With DFT-r2SCAN, we obtain for O at the (11-22)[1-100] symmetric tilt grain boundary in hcp Ru (one solute atom per 0.95 nm²) (remark: only its sign was checked against measurements; the host has moments that may be an artifact) a Rice-Wang change in the work of separation per solute atom (negative if embrittling) (solute left where the cleavage finds it) of -3.58 eV and a change in the work of separation per area (solute left where the cleavage finds it) of -0.61 J/m².

With DFT-PBEsol, we obtain for Ni-site Mn at the (101) twin boundary in NiSi (MnP structure type) (one impurity atom per 1.01 nm²) (remark: not checked against measurements; the fracture surfaces are metastable) a Rice-Wang change in the work of separation per solute atom (negative if embrittling) (solute left where the cleavage finds it) of -0.51 eV.

Calculations on N segregated at the Σ7 (321)[-111] symmetric tilt grain boundary in fcc Ir (one impurity atom per 0.83 nm²) with RPBE (remark: only its sign in r2SCAN was checked against measurements) yield a Rice-Wang change in the work of separation per solute atom (negative if embrittling) (solute at its most stable site on either fracture surface) of -2.21 eV.

Calculations on interstitial N at the coincidence interface of Al3Sc(111) with N-terminated WC-type TaN(0001) (one solute per 0.87 nm² of interface, lattice-matched at 1:4 surface cells with a 0° twist, mismatch strain of -1.6% and -1.6% taken up by TaN) with RPBE (remark: the same calculation in r2SCAN missed its lab check; an idealized interface, with no sites tried inside the TaN; the conductor would break within itself first; the fracture surfaces are metastable) yield a Rice-Wang change in the work of separation per solute atom (negative if embrittling) (solute on the Al3Sc fracture surface) of -0.47 eV.

With RPBE, we obtain for P occupying Mo sites at the coincidence-lattice interface of tetragonal MoSi2(110) against Ti-terminated TiN(111) (one solute per 0.71 nm² of interface, lattice-matched at 4:9 surface cells with a 0.1° twist, mismatch strain of 0.9% and 0.6% taken up by TiN) (remark: the same calculation in r2SCAN missed its lab check; an idealized interface, with no sites tried inside the TiN; the conductor would break within itself first) a Rice-Wang change in the work of separation per solute atom (negative if embrittling) (solute on the MoSi2 fracture surface) of -0.58 eV.

With RPBE, we obtain for interstitial O at the Σ11 (113)[1-10] symmetric tilt grain boundary in L12 Al3Sc (one solute atom per 1.11 nm²) (remark: not checked against measurements) a Rice-Wang change in the work of separation per solute atom (negative if embrittling) (solute at its most stable site on either fracture surface) of -0.48 eV.

Calculations on Se at the Σ9 symmetric tilt grain boundary with [1-10] tilt axis and (221) habit plane in fcc Cu (one impurity atom per 0.77 nm²) with DFT-r2SCAN (remark: only its sign was checked against measurements) yield a Rice-Wang change in the work of separation per solute atom (negative if embrittling) (solute left where the cleavage finds it) of -1.86 eV and a change in the work of separation per area (solute left where the cleavage finds it) of -0.39 J/m².

With DFT-PBEsol, we obtain for Cu occupying Si sites at the (211) twin boundary of C11b MoSi2 (one impurity atom per 0.85 nm²) (remark: not checked against measurements) a Rice-Wang change in the work of separation per solute atom (negative if embrittling) (solute at its most stable site on either fracture surface) of 0.22 eV.